Computed values

## NbMnFe4 (F-43m, cubic)
DFT (r2SCAN) results
unscreened plasma energy of the conduction electrons: 3.03 eV
lowest plasmon excitation energy: 9.56 eV
−ε′/ε″ (633 nm): 0.02
solar-weighted absorptance of an optically thick sample: 40 %
luminous transmittance of a 10 nm thick film: 17 %
mean imaginary dielectric constant ε₂ due to interband transitions at wavelengths of 800 to 2500 nm: 45

## Ti4CuAlN2 (P-6m2, hexagonal)
DFT (r2SCAN) results
unscreened plasma energy of the conduction electrons: 3.12 eV
minimum principal-axis bare plasma energy ħω_p,min: 2.19 eV
lowest plasmon excitation energy: 15.70 eV
solar-weighted absorptance of an optically thick sample: 45 %
luminous transmittance of a 10 nm thick film: 24 %
width of the hyperbolic region: 0.00 eV

## TiRhCu (C2/c, monoclinic)
DFT (r2SCAN) results
unscreened plasma energy of the conduction electrons: 3.18 eV
minimum principal-axis bare plasma energy ħω_p,min: 2.75 eV
lowest plasmon excitation energy: 12.28 eV
solar-weighted absorptance of an optically thick sample: 45 %
luminous transmittance of a 10 nm thick film: 15 %
width of the hyperbolic region: 0.00 eV

## La4AgAuN (Cmcm, orthorhombic)
DFT (r2SCAN) results
unscreened plasma energy of the conduction electrons: 2.74 eV
minimum principal-axis bare plasma energy ħω_p,min: 1.59 eV
lowest plasmon excitation energy: 11.02 eV
−ε′/ε″ (633 nm): 0.17
solar-weighted absorptance of an optically thick sample: 47 %
luminous transmittance of a 10 nm thick film: 35 %

## HfZrNi2Cu2In2 (P-4m2)
DFT (r2SCAN) results
unscreened plasma energy of the conduction electrons: 3.63 eV
lowest plasmon excitation energy: 14.12 eV
solar-weighted absorptance of an optically thick sample: 49 %
luminous transmittance of a 10 nm thick film: 35 %
width of the hyperbolic region: 0.00 eV
mean imaginary dielectric constant ε₂ due to interband transitions at wavelengths of 800 to 2500 nm: 30

## La2Pd17 (R-3m, rhombohedral)
DFT (r2SCAN) results
unscreened plasma energy of the conduction electrons: 2.70 eV
lowest plasmon excitation energy: 8.42 eV
−ε′/ε″ (633 nm): 0.28
solar-weighted absorptance of an optically thick sample: 37 %
luminous transmittance of a 10 nm thick film: 24 %
width of the hyperbolic region: 0.00 eV

## La2HfRh4As3 (P-4m2, tetragonal)
DFT (r2SCAN) results
unscreened plasma energy of the conduction electrons: 1.86 eV
minimum principal-axis bare plasma energy ħω_p,min: 1.63 eV
lowest plasmon excitation energy: 15.02 eV
solar-weighted absorptance of an optically thick sample: 52 %
luminous transmittance of a 10 nm thick film: 28 %
width of the hyperbolic region: 0.00 eV

## Y8SnBi3Te4 (R-3m, rhombohedral)
r2SCAN+rVV10 results
unscreened plasma energy of the conduction electrons: 3.99 eV
lowest plasmon excitation energy: 15.34 eV
solar-weighted absorptance of an optically thick sample: 62 %
luminous transmittance of a 10 nm thick film: 41 %
width of the hyperbolic region: 0.00 eV
mean imaginary dielectric constant ε₂ due to interband transitions at wavelengths of 800 to 2500 nm: 2.2

## Zr3PdCu2Al3 (P-62m, hexagonal)
DFT (r2SCAN) results
unscreened plasma energy of the conduction electrons: 2.62 eV
minimum principal-axis bare plasma energy ħω_p,min: 2.02 eV
lowest plasmon excitation energy: 15.67 eV
solar-weighted absorptance of an optically thick sample: 44 %
luminous transmittance of a 10 nm thick film: 24 %
width of the hyperbolic region: 0.00 eV

## C15 GdFe2 (Fd-3m)
DFT (r2SCAN) results
unscreened plasma energy of the conduction electrons: 3.30 eV
lowest plasmon excitation energy: 8.59 eV
solar-weighted absorptance of an optically thick sample: 42 %
luminous transmittance of a 10 nm thick film: 20 %
mean imaginary dielectric constant ε₂ due to interband transitions at wavelengths of 800 to 2500 nm: 38

## Rh3S4 (Fd-3m, cubic)
DFT (r2SCAN) results
unscreened plasma energy of the conduction electrons: 1.33 eV
lowest plasmon excitation energy: 5.75 eV
solar-weighted absorptance of an optically thick sample: 49 %
luminous transmittance of a 10 nm thick film: 26 %
mean imaginary dielectric constant ε₂ due to interband transitions at wavelengths of 800 to 2500 nm: 16

## FeZn3 (P6_3/mmc, hexagonal)
DFT (r2SCAN) results
unscreened plasma energy of the conduction electrons: 3.22 eV
minimum principal-axis bare plasma energy ħω_p,min: 2.71 eV
lowest plasmon excitation energy: 14.34 eV
solar-weighted absorptance of an optically thick sample: 40 %
luminous transmittance of a 10 nm thick film: 21 %
width of the hyperbolic region: 0.00 eV

## Mg3Pd3Ga (R-3m, rhombohedral)
DFT (r2SCAN) results
unscreened plasma energy of the conduction electrons: 5.68 eV
minimum principal-axis bare plasma energy ħω_p,min: 5.58 eV
lowest plasmon excitation energy: 12.47 eV
−ε′/ε″ (633 nm): 1.8
solar-weighted absorptance of an optically thick sample: 26 %
luminous transmittance of a 10 nm thick film: 47 %

## Mg3PdGa (Pmmn)
DFT (r2SCAN) results
unscreened plasma energy of the conduction electrons: 6.16 eV
minimum principal-axis bare plasma energy ħω_p,min: 5.86 eV
lowest plasmon excitation energy: 12.14 eV
−ε′/ε″ (633 nm): 0.67
solar-weighted absorptance of an optically thick sample: 28 %
luminous transmittance of a 10 nm thick film: 20 %

## La4AgAu3 (Pmm2, orthorhombic)
DFT (r2SCAN) results
unscreened plasma energy of the conduction electrons: 3.71 eV
minimum principal-axis bare plasma energy ħω_p,min: 3.46 eV
lowest plasmon excitation energy: 10.40 eV
−ε′/ε″ (633 nm): 0.80
solar-weighted absorptance of an optically thick sample: 38 %
luminous transmittance of a 10 nm thick film: 43 %

## TaW5Mo2 (Pbam)
DFT (r2SCAN) results
unscreened plasma energy of the conduction electrons: 6.72 eV
minimum principal-axis bare plasma energy ħω_p,min: 6.53 eV
lowest plasmon excitation energy: 15.54 eV
−ε′/ε″ (633 nm): 0.08
solar-weighted absorptance of an optically thick sample: 37 %
luminous transmittance of a 10 nm thick film: 20 %

## Pt5SnGe (P4/mmm, tetragonal)
DFT (r2SCAN) results
unscreened plasma energy of the conduction electrons: 2.73 eV
minimum principal-axis bare plasma energy ħω_p,min: 2.62 eV
lowest plasmon excitation energy: 20.91 eV
−ε′/ε″ (633 nm): 0.09
solar-weighted absorptance of an optically thick sample: 39 %
luminous transmittance of a 10 nm thick film: 15 %

## ZrTi2Ge (Cmcm, orthorhombic)
DFT (r2SCAN) results
unscreened plasma energy of the conduction electrons: 3.13 eV
minimum principal-axis bare plasma energy ħω_p,min: 2.03 eV
lowest plasmon excitation energy: 17.43 eV
solar-weighted absorptance of an optically thick sample: 46 %
luminous transmittance of a 10 nm thick film: 25 %
width of the hyperbolic region: 0.00 eV

## LaCoNiAs2 (P4/nmm, tetragonal)
DFT (r2SCAN) results
unscreened plasma energy of the conduction electrons: 3.65 eV
minimum principal-axis bare plasma energy ħω_p,min: 2.71 eV
lowest plasmon excitation energy: 16.26 eV
solar-weighted absorptance of an optically thick sample: 49 %
luminous transmittance of a 10 nm thick film: 29 %
width of the hyperbolic region: 0.00 eV

## Ba2PtIn2 (C2/m)
DFT (r2SCAN) results
unscreened plasma energy of the conduction electrons: 2.93 eV
minimum principal-axis bare plasma energy ħω_p,min: 1.73 eV
lowest plasmon excitation energy: 9.69 eV
−ε′/ε″ (633 nm): 0.14
solar-weighted absorptance of an optically thick sample: 47 %
luminous transmittance of a 10 nm thick film: 40 %

## Sc4Au3Ga (R-3m, rhombohedral)
DFT (r2SCAN) results
unscreened plasma energy of the conduction electrons: 4.38 eV
minimum principal-axis bare plasma energy ħω_p,min: 3.81 eV
lowest plasmon excitation energy: 12.39 eV
solar-weighted absorptance of an optically thick sample: 46 %
luminous transmittance of a 10 nm thick film: 36 %
width of the hyperbolic region: 0.00 eV

## TiCuAuGa (F-43m, cubic)
DFT (r2SCAN) results
unscreened plasma energy of the conduction electrons: 4.26 eV
lowest plasmon excitation energy: 13.73 eV
solar-weighted absorptance of an optically thick sample: 48 %
luminous transmittance of a 10 nm thick film: 33 %
mean imaginary dielectric constant ε₂ due to interband transitions at wavelengths of 800 to 2500 nm: 27

## Sc3Pd4Zn (R-3m, rhombohedral)
DFT (r2SCAN) results
unscreened plasma energy of the conduction electrons: 5.44 eV
minimum principal-axis bare plasma energy ħω_p,min: 5.35 eV
lowest plasmon excitation energy: 11.30 eV
−ε′/ε″ (633 nm): 0.69
solar-weighted absorptance of an optically thick sample: 36 %
luminous transmittance of a 10 nm thick film: 52 %

## Y2Zn2Al3 (Cmcm)
DFT (r2SCAN) results
unscreened plasma energy of the conduction electrons: 3.31 eV
minimum principal-axis bare plasma energy ħω_p,min: 2.50 eV
lowest plasmon excitation energy: 13.70 eV
solar-weighted absorptance of an optically thick sample: 43 %
luminous transmittance of a 10 nm thick film: 18 %
width of the hyperbolic region: 0.00 eV

## Sc4PdPt2Au (R-3m)
DFT (r2SCAN) results
unscreened plasma energy of the conduction electrons: 5.50 eV
minimum principal-axis bare plasma energy ħω_p,min: 5.39 eV
lowest plasmon excitation energy: 11.51 eV
−ε′/ε″ (633 nm): 0.91
solar-weighted absorptance of an optically thick sample: 37 %
luminous transmittance of a 10 nm thick film: 57 %

## Ti3WC4 (I4/mmm, tetragonal)
DFT (r2SCAN) results
unscreened plasma energy of the conduction electrons: 5.27 eV
minimum principal-axis bare plasma energy ħω_p,min: 4.16 eV
lowest plasmon excitation energy: 23.59 eV
solar-weighted absorptance of an optically thick sample: 48 %
luminous transmittance of a 10 nm thick film: 36 %
width of the hyperbolic region: 0.00 eV

## MnGa2Al6 (P-62m)
DFT (r2SCAN) results
unscreened plasma energy of the conduction electrons: 6.28 eV
minimum principal-axis bare plasma energy ħω_p,min: 5.60 eV
lowest plasmon excitation energy: 16.16 eV
−ε′/ε″ (633 nm): 0.35
solar-weighted absorptance of an optically thick sample: 25 %
luminous transmittance of a 10 nm thick film: 6 %

## La2PtSi (P2_1/m, monoclinic)
DFT (r2SCAN) results
unscreened plasma energy of the conduction electrons: 2.44 eV
minimum principal-axis bare plasma energy ħω_p,min: 2.18 eV
lowest plasmon excitation energy: 12.82 eV
solar-weighted absorptance of an optically thick sample: 49 %
luminous transmittance of a 10 nm thick film: 31 %
width of the hyperbolic region: 0.00 eV

## ErNi4Cd (F-43m, cubic)
DFT (r2SCAN) results
unscreened plasma energy of the conduction electrons: 3.73 eV
lowest plasmon excitation energy: 9.01 eV
−ε′/ε″ (633 nm): 0.68
solar-weighted absorptance of an optically thick sample: 37 %
luminous transmittance of a 10 nm thick film: 30 %
mean imaginary dielectric constant ε₂ due to interband transitions at wavelengths of 800 to 2500 nm: 53

## L12 Pt3In (Pm-3m)
DFT (r2SCAN) results
unscreened plasma energy of the conduction electrons: 4.97 eV
lowest plasmon excitation energy: 22.95 eV
solar-weighted absorptance of an optically thick sample: 38 %
luminous transmittance of a 10 nm thick film: 12 %
mean imaginary dielectric constant ε₂ due to interband transitions at wavelengths of 800 to 2500 nm: 27

## SrNiPd2In4 (R-3m, rhombohedral)
DFT (r2SCAN) results
unscreened plasma energy of the conduction electrons: 5.11 eV
minimum principal-axis bare plasma energy ħω_p,min: 2.79 eV
lowest plasmon excitation energy: 11.48 eV
−ε′/ε″ (633 nm): 0.42
solar-weighted absorptance of an optically thick sample: 39 %
luminous transmittance of a 10 nm thick film: 36 %

## SrCa2PdPt6B2 (R-3m, rhombohedral)
DFT (r2SCAN) results
unscreened plasma energy of the conduction electrons: 3.09 eV
minimum principal-axis bare plasma energy ħω_p,min: 2.68 eV
lowest plasmon excitation energy: 20.79 eV
−ε′/ε″ (633 nm): 0.45
solar-weighted absorptance of an optically thick sample: 39 %
luminous transmittance of a 10 nm thick film: 30 %